crystal	space group	functional	result
La2Pt4Sn3Bi	P-4m2, No. 115	r²SCAN	unscreened plasma energy of the conduction electrons 4.26 eV; smallest principal Drude plasma energy ħω_p 3.23 eV; lowest bulk plasmon energy 11.98 eV; LSPR quality factor −ε′/ε″ (λ = 633 nm) 0.27; opaque-surface solar absorptance α_sol 42 %; daylight transmittance of a 10 nm film 35 %
CaZn2Al4	Cmmm, No. 65	r²SCAN	unscreened plasma energy of the conduction electrons 6.38 eV; smallest principal Drude plasma energy ħω_p 4.55 eV; lowest bulk plasmon energy 13.77 eV; LSPR quality factor −ε′/ε″ (λ = 633 nm) 0.45; opaque-surface solar absorptance α_sol 27 %; daylight transmittance of a 10 nm film 12 %
Li6CdTl5	Immm	r²SCAN	unscreened plasma energy of the conduction electrons 7.50 eV; smallest principal Drude plasma energy ħω_p 7.29 eV; lowest bulk plasmon energy 10.21 eV; LSPR quality factor −ε′/ε″ (λ = 633 nm) 3.3; opaque-surface solar absorptance α_sol 12 %; daylight transmittance of a 10 nm film 32 %
Ba2MgAu3	Fmmm	r²SCAN	unscreened plasma energy of the conduction electrons 4.16 eV; smallest principal Drude plasma energy ħω_p 3.10 eV; lowest bulk plasmon energy 7.28 eV; LSPR quality factor −ε′/ε″ (λ = 633 nm) 0.66; opaque-surface solar absorptance α_sol 42 %; daylight transmittance of a 10 nm film 45 %
Hf2CuAl3	Cm, No. 8	r²SCAN	unscreened plasma energy of the conduction electrons 3.46 eV; smallest principal Drude plasma energy ħω_p 2.63 eV; lowest bulk plasmon energy 16.70 eV; opaque-surface solar absorptance α_sol 47 %; daylight transmittance of a 10 nm film 24 %; hyperbolic bandwidth 0.00 eV
Ti6WGa5	C2/m, No. 12	r²SCAN	unscreened plasma energy of the conduction electrons 2.50 eV; smallest principal Drude plasma energy ħω_p 2.23 eV; lowest bulk plasmon energy 17.27 eV; opaque-surface solar absorptance α_sol 44 %; daylight transmittance of a 10 nm film 20 %; hyperbolic bandwidth 0.00 eV
Y8P3Se4S	R-3m, No. 166	r²SCAN	unscreened plasma energy of the conduction electrons 3.92 eV; smallest principal Drude plasma energy ħω_p 3.29 eV; lowest bulk plasmon energy 2.05 eV; width Δ(ħω) of the transparency band above the plasmon 0.00 eV; LSPR quality factor −ε′/ε″ (λ = 633 nm) 0.30; opaque-surface solar absorptance α_sol 50 %
CaAuIn3	I4mm, No. 107	r²SCAN	unscreened plasma energy of the conduction electrons 5.41 eV; smallest principal Drude plasma energy ħω_p 3.59 eV; lowest bulk plasmon energy 10.93 eV; LSPR quality factor −ε′/ε″ (λ = 633 nm) 0.24; opaque-surface solar absorptance α_sol 36 %; daylight transmittance of a 10 nm film 16 %
Y2Ru2Zn3	C2/m, No. 12	r²SCAN	unscreened plasma energy of the conduction electrons 3.31 eV; smallest principal Drude plasma energy ħω_p 2.84 eV; lowest bulk plasmon energy 13.05 eV; opaque-surface solar absorptance α_sol 43 %; daylight transmittance of a 10 nm film 24 %; hyperbolic bandwidth 0.00 eV
SrRh4Sn2	P42/mnm, No. 136	r²SCAN	unscreened plasma energy of the conduction electrons 3.33 eV; smallest principal Drude plasma energy ħω_p 2.95 eV; lowest bulk plasmon energy 13.02 eV; LSPR quality factor −ε′/ε″ (λ = 633 nm) 0.05; opaque-surface solar absorptance α_sol 40 %; daylight transmittance of a 10 nm film 19 %
Ca3Y2ScTe6	C2/m, No. 12	r2SCAN+rVV10	unscreened plasma energy of the conduction electrons 3.61 eV; smallest principal Drude plasma energy ħω_p 2.89 eV; lowest bulk plasmon energy 1.56 eV; width Δ(ħω) of the transparency band above the plasmon 0.00 eV; opaque-surface solar absorptance α_sol 65 %; daylight transmittance of a 10 nm film 82 %
La2ScPt3Sn4	P-4m2, No. 115	r²SCAN	unscreened plasma energy of the conduction electrons 3.38 eV; smallest principal Drude plasma energy ħω_p 1.63 eV; lowest bulk plasmon energy 13.14 eV; opaque-surface solar absorptance α_sol 48 %; daylight transmittance of a 10 nm film 29 %; hyperbolic bandwidth 0.00 eV
Y3Ni3Ga8	C2/m, No. 12	r²SCAN	unscreened plasma energy of the conduction electrons 3.30 eV; smallest principal Drude plasma energy ħω_p 2.49 eV; lowest bulk plasmon energy 14.66 eV; LSPR quality factor −ε′/ε″ (λ = 633 nm) 0.09; opaque-surface solar absorptance α_sol 41 %; daylight transmittance of a 10 nm film 22 %
Ag2SbAsTe4	P2/m, No. 10	r2SCAN+rVV10	unscreened plasma energy of the conduction electrons 3.19 eV; smallest principal Drude plasma energy ħω_p 3.09 eV; lowest bulk plasmon energy 15.86 eV; LSPR quality factor −ε′/ε″ (λ = 633 nm) 0.13; opaque-surface solar absorptance α_sol 31 %; daylight transmittance of a 10 nm film 6 %
Zr8Co2Zn	C2/m, No. 12	r²SCAN	unscreened plasma energy of the conduction electrons 2.44 eV; smallest principal Drude plasma energy ħω_p 2.06 eV; lowest bulk plasmon energy 15.83 eV; opaque-surface solar absorptance α_sol 41 %; daylight transmittance of a 10 nm film 18 %; hyperbolic bandwidth 0.00 eV
C14 Laves phase YRe2	-	r²SCAN	unscreened plasma energy of the conduction electrons 4.04 eV; smallest principal Drude plasma energy ħω_p 3.83 eV; LSPR quality factor −ε′/ε″ (λ = 633 nm) 0.30; opaque-surface solar absorptance α_sol 36 %; daylight transmittance of a 10 nm film 18 %; mean imaginary dielectric constant ε₂ due to interband transitions at wavelengths of 800 to 2500 nm 56